DFT results

HfZrO4 (Pc), Sc on Hf's site next to W on Hf's site, polar orthorhombic phase, Hf and Zr in alternate (001) planes, charge 0, spin 1/2, about C1 symmetry, nucleus: W with 7 O at 1.94 to 2.23 Å, part of the defect and with the most spin by DD-PBE0 on HSE06 geometries (remark: transition-metal guests' couplings missed their lab check; the orbital term is left out, and may be large; the isotropic part lacks core polarization) -> axial ¹⁸³W hyperfine coupling b (A∥ = a + 2b) -35.4 MHz
2H-aluminum nitride, substitutional W impurity at the Al site (WAl), charge -1, spin 2, about Cs symmetry, nucleus: W with 4 N at 2.03 to 2.17 Å, part of the defect and with the most spin by r2SCAN on HSE06 geometries (remark: transition-metal guests' couplings missed their lab check; sensitive to the k-mesh; the orbital term is left out, and may be large; the isotropic part lacks core polarization; in a test radical the isotropic part was over 25% off the all-electron value) -> axial ¹⁸³W hyperfine coupling b (A∥ = a + 2b) -10.1 MHz
cubic gallium arsenide, W in an interstitial position (W_i), charge +2, spin 1, about C3v symmetry, nucleus: W with 4 Ga at 2.56 to 2.69 Å and 6 As at 2.78 to 2.85 Å, part of the defect and with the most spin by r2SCAN on HSE06 geometries (remark: transition-metal guests' couplings missed their lab check; the orbital term is left out, and may be large; the isotropic part lacks core polarization; in a test radical the isotropic part was over 25% off the all-electron value) -> axial ¹⁸³W hyperfine coupling b (A∥ = a + 2b) -7.43 MHz
IGZO (#10), complex of a substitutional W impurity at the In site and an In vacancy (WIn–VIn), Ga and Zn ordered in rows, charge -1, spin 1/2, on the In site with 6 O at a mean 2.19 Å and the In site with 6 O at a mean 2.19 Å, about C1 symmetry, nucleus: W with 6 O at 1.81 to 2.16 Å, part of the defect and with the most spin by PBEsol on HSE06 geometries (remark: transition-metal guests' couplings missed their lab check; sensitive to the k-mesh; the orbital term is left out, and may be large; the isotropic part lacks core polarization) -> axial ¹⁸³W hyperfine coupling b (A∥ = a + 2b) -30.2 MHz
m-zirconia, substitutional W impurity at the Zr site (WZr), charge -1, spin 3/2, about C1 symmetry, nucleus: W with 6 O at 2.03 to 2.23 Å, part of the defect and with the most spin by DD-PBE0 on HSE06 geometries (remark: transition-metal guests' couplings missed their lab check; the orbital term is left out, and may be large; the isotropic part lacks core polarization) -> axial ¹⁸³W hyperfine coupling b (A∥ = a + 2b) 1.68 MHz